{"compound": "Ti4GeC2P", "space_group": "P-6m2", "system": "neutral C monovacancy, relative to the pure elements, supercell of 32 atoms", "method": "SevenNet-0 (machine-learned potential)", "defect formation energy [eV]": 2.58}